HSE06 run on α-quartz SiO2 in P3221, S on O's site next to interstitial F, charge 0, spin 1/2, about C1 symmetry, nucleus: S with 1 Si at 2.09 Å, part of the defect and with the most spin (remark: the isotropic part lacks core polarization) finished: isotropic ³³S hyperfine coupling a = 15.7 MHz, axial ³³S hyperfine coupling b (A∥ = a + 2b) = 83.3 MHz